First-principles data

Q: What does r2SCAN+D3(BJ) give for BrCa4ClH6 (C2/m) (+1.5% (010) biaxial strain)?
A: The static dielectric constant ε0 is 13.

Task: estimate the PBEsol result for O2PdRb2 (Immm).
Answer: static dielectric constant ε0 10

Q: What does PBEsol give for Ga2AlBP4 (Amm2) (-1.5% uniaxial strain along [010]) (remark: doubtful)?
A: The static dielectric constant ε0 is 12.

Task: estimate the PBEsol result for MgSTe3Zn3 (R3m) (using the CdZn3STe3 cell parameters) (remark: doubtful).
Answer: static dielectric constant ε0 11

Q: What does PBEsol give for Be4MgS2Se3 (R3m)?
A: The static dielectric constant ε0 is 8.

Q: What does PBEsol give for Na2SiSeO6 (R3)?
A: The static dielectric constant ε0 is 8.

Task: estimate the r²SCAN result for Cs2Na2S3SeZr (P1).
Answer: static dielectric constant ε0 6

Task: estimate the PBEsol result for RaSSrTe (R3m) (using the BaSrSTe cell parameters).
Answer: static dielectric constant ε0 12

Q: What does r²SCAN give for BiLu2O8Sb (C2)?
A: The static dielectric constant ε0 is 17.

Q: What does r²SCAN give for LaSF (P-6m2)?
A: The static dielectric constant ε0 is 18.

Task: estimate the PBEsol result for ordered Na0.5K0.5F (R-3m).
Answer: static dielectric constant ε0 6

Q: What does r2SCAN+D4 give for F5Rb4Tl (I4)?
A: The static dielectric constant ε0 is 10.

Q: What does r²SCAN give for beta-Mo2O8Zr?
A: The static dielectric constant ε0 is 14.

Q: What does PBEsol give for GaLi2Mg2O6Tl (C2) (+0.75% (001) biaxial strain)?
A: The static dielectric constant ε0 is 22.

Task: estimate the r2SCAN+D3(BJ)-ATM result for FO3SeY (P2_1/m).
Answer: static dielectric constant ε0 8

Task: estimate the PBEsol result for YOF (P21/c).
Answer: static dielectric constant ε0 10

Q: What does PBEsol give for AgAl2LiS4 (I-4)?
A: The static dielectric constant ε0 is 8.

Task: estimate the PBEsol result for wurtz-kesterite Ag2S4SiZn (+3% (010) biaxial strain).
Answer: static dielectric constant ε0 10

Task: estimate the PBEsol result for Co4P4SSe3 (R3) (remark: doubtful).
Answer: static dielectric constant ε0 30

Task: estimate the r²SCAN result for KN9Na2 (C2/m).
Answer: static dielectric constant ε0 5

Q: What does PBEsol give for NaN3 (R-3m)?
A: The static dielectric constant ε0 is 5.
Experiment gives it a static permittivity of 6.4.

Task: estimate the r2SCAN+D3(BJ) result for FNa2O2Rh (P-3m1).
Answer: static dielectric constant ε0 7

Q: What does PBEsol give for Ca3SeTe2 (Immm)?
A: The static dielectric constant ε0 is 13.

Q: What does r²SCAN give for Al2BaO7Sb2 (R32) (uniaxial strain ε = -1.2% along [11-20])?
A: The static dielectric constant ε0 is 8.

Q: What does PBEsol give for BiLi2LuTe4 (P2/m)?
A: The static dielectric constant ε0 is 37.

Task: estimate the r²SCAN result for Al2CaS4 (Cccm).
Answer: static dielectric constant ε0 10

Q: What does r2SCAN+D3(BJ) give for AcO6SSc (P312)?
A: The static dielectric constant ε0 is 19.

Q: What does r²SCAN give for Ag2Al2TeSe3 (C2)?
A: The static dielectric constant ε0 is 9.

Task: estimate the PBEsol result for KLaSSe (R3m).
Answer: static dielectric constant ε0 13

Q: What does PBEsol give for AsP3Rh4Zr4 (P-43m)?
A: The static dielectric constant ε0 is 22.

Task: estimate the PBEsol result for Cs2YLuS4 (P-3m1).
Answer: static dielectric constant ε0 13

Q: What does r²SCAN give for CdTe3Zn2 (Cc) (+1.5% (001) biaxial strain)?
A: The static dielectric constant ε0 is 11.